DFT results

1. Ge4Sn2SeTe5 [Cm, no. 8]: HSE06 (remark: doubtful: the cells may differ in a second way, such as a distortion that only some of them made, so their differences needn't come from the stated change) calculated band gap 0.51 eV
2. La3In4Ge [I4/mcm, no. 140], thallium-for-indium substitution (TlIn), 1 out of 16: MS-PBEl (remark: doubtful: it includes the strain energy of another functional's geometry) substitution energy 0.14 eV
3. SiO2 [C2/c], Te substituting for Si (site 1 of 2), 1 in 12: r²SCAN calculated widest gap near the Fermi level 4.323 eV, calculated gap between filled and empty levels 4.323 eV [experiment: undoped SiO2 (quartz, P3121): band gap = 9.0 eV (approximate)]
4. W3MoGeSi7 [Imm2, no. 44], neutral antisite tungsten on the silicon sublattice (WSi) (site 1 of 5), 36-atom simulation cell: r²SCAN mean outward shift of the defect site's first shell of neighbours 0.026 Å, largest shift of a host atom 0.039 Å
5. MgPbS2 [R-3m], (11-20) surface, 3.9 Å film: r²SCAN+rVV10 electron affinity 2.51 eV
6. wurtzite GaAs [P63mc]: r²SCAN shear modulus (Hill average) 46.88 GPa, Young's modulus (Hill average) 115.5 GPa, elastic constant C11 139.0 GPa, elastic constant C12 44.91 GPa, elastic constant C13 27.83 GPa, elastic constant C33 167.2 GPa [experiment: GaAs (F-43m): shear modulus = 47 GPa (polycrystal, 298 K), Young's modulus = 117 GPa]
7. TaV3Ga2C2(11-20) [P3m1, no. 156], film 4.4 angstroms in thickness: r²SCAN work function 4.00 eV
8. LiTlZnSe2(010) [C2/m, no. 12], film 4.1 angstroms in thickness: HSE06 mean distance to the nearest neighbour 2.498 Å, distance between the film's outermost nuclei 2.438 Å, shortest distance between two atoms 2.331 Å